Simulation summary

Q: What does DFT-PBE give for CuBiTeSe [Pmc2₁] (+3% isotropic strain within the (100) plane)?
A: The mean atomic volume is 30.6 Å3/atom.

Q: What does SevenNet-l3i5 (machine-learned potential) give for Mg4ZnO5 [I4/mmm]?
A: The mean atomic volume is 9.8 Å3/atom.